DFT results

compound	system	theory	remark	result
amorphous Si3N4 with 4.3 NH2 and 4.3 NH per nm²	reaction [C2H3O2]* + Hf(NEtMe)4 → NEtMe* + [C2H3O2]Hf(NEtMe)3 (Hf(NEtMe)4 = tetrakis(ethylmethylamido)hafnium) at a full inhibitor layer of acetic acid (bound by AcOH + NH2* → C2H3O2* + NH3; 4.3 per nm²), less one molecule per cell,, 1.16 nm² cell, gas at 10 Pa	transition-state theory on r²SCAN+rVV10	not checked against measurements; crowded by its periodic images; from a constrained structure, not a true saddle; its edge-sharing tetrahedra may be unusually reactive; one patch of a glass that a learned potential made; the slab has a lower form; with estimated vibrations	log10(r_net / s⁻¹) per site at 150 °C, competing reactions neglected -17.5; log10(r_net / s⁻¹) per site at 250 °C, competing reactions neglected -15.2; log10(r_net / s⁻¹) per site at 350 °C, competing reactions neglected -13.6
single K atom adsorbed on Cu(100)	-	transition-state theory on r²SCAN+rVV10	this method missed its lab check on barriers; only a scale, as the barrier is under 3 kT	hop frequency per pathway in the easiest direction at 25 °C 3e+11 s⁻¹; hop frequency per pathway in the easiest direction at 100 °C 3.8e+11 s⁻¹; hop frequency per pathway in the easiest direction at 250 °C 5.1e+11 s⁻¹; hop frequency per pathway in the easiest direction at 400 °C 6e+11 s⁻¹
amorphous In-Ga-Zn-O (In:Ga:Zn = 1:4:1)	Ga atom (bonded to 4 O; 3.74 Å from the defect) at interstitial H (charge +1; as a hydroxyl; nearest metals In at 2.5 Å, In at 2.7 Å, Ga at 3.0 Å, In at 3.2 Å and In at 3.3 Å)	LAK on r²SCAN geometries	such values missed their lab check; a learned potential made the glass	⁷¹Ga quadrupole coupling constant (C_Q) 24.7 MHz
gas-phase reaction e + InCl₃(NH₃) → InCl₂(NH₃) + Cl⁺ + 2e	-	PBE0-D3(BJ)//ωB97X-D3(BJ)	not checked against measurements	E_th (thermochemical, 0 K) 16.91 eV